Computed values

YMnB (space group P4/nmm)
functional: r²SCAN+rVV10
principal EFG component V_zz at the B site: 0.72 ×10²¹ V/m²
EFG asymmetry parameter η at the B site: 0.00
magnitude of C_Q(B): 0.704 MHz
highest NQR transition frequency for B: 0.352 MHz

YCu9Si2 (space group I41/amd)
functional: r²SCAN
nearest-neighbour Cu–Si distance: 2.39 angstrom
nearest-neighbour Y–Cu distance: 3.09 angstrom